LAK on r2SCAN geometries run on low-density amorphous InGaZnO₄ (4.75 g/cm³), Zn atom (bonded to 3 O; 3.40 Å from the defect) at interstitial H (charge -1; as a hydroxyl; nearest metals Zn at 2.4 Å, In at 2.7 Å, Ga at 3.0 Å, Zn at 3.4 Å and Zn at 4.0 Å) (remark: such values missed their lab check; a learned potential made the glass; metals trap two of the electrons, and in HSE06 such forms are almost never as stable as charge +1; includes a lasting rearrangement of the glass) finished: C_Q(⁶⁷Zn) = 47.0 MHz